Si in an interstitial position (Si(i)) in α-Ge (neutral) was studied in DFT-r2SCAN, where its distance between Si and its nearest Ge neighbour equals 2.38 Å, its bond-stretching force constant k between Si and its nearest Ge neighbor equals 7.9 eV/Å², its 2nd shortest Si-Ge interatomic distance around Si equals 2.47 Å, its k_stretch(Si–Ge) for the 2nd closest Ge atom to Si equals 4.8 eV/Å², its d(Si–Ge) for the 3rd–4th nearest Ge atoms equals 2.54 Å and its Si–Ge stretching force constant for the 3rd to 4th nearest Ge atoms equals 4.0 eV/Å².